{"compound": "Ti3C2O", "space_group": "P63/mmc", "method": "linear response in PBEsol", "electron-phonon coupling λ": 0.27}